Calculated properties

- ordered Cd$_{0.125}$Hg$_{0.125}$Zn$_{0.75}$Te$_{0.875}$Se$_{0.125}$ in Cm: HSEsol (remark: doubtful: it includes the strain energy of another functional's geometry) energy of mixing from CdHgZn6Te8 and CdHgZn6Se8 in the Cm structure 9.568 meV/atom
- CdHgZn6TeSe7 in Cm: HSE06 hybrid DFT (remark: doubtful: it includes the strain energy of another functional's geometry) energy of mixing from CdHgZn6Te8 and CdHgZn6Se8 in the Cm structure 10.28 meV/atom
- CdHgZn6Te3Se5 in Cm: GGA-PBEsol energy of mixing from CdHgZn6Te8 and CdHgZn6Se8 in the Cm structure 22.42 meV/atom